Computed values

Q: What does HISS give for triclinic K<sub>6</sub>B<sub>2</sub>As<sub>3</sub>P (space group P1, No. 1) (remark: doubtful: it includes the strain energy of another functional's geometry)?
A: The ΔE<sub>mix</sub> vs. C2/c K<sub>3</sub>BP<sub>2</sub> and C2/c K<sub>3</sub>BAs<sub>2</sub> is 0.140 meV per atom.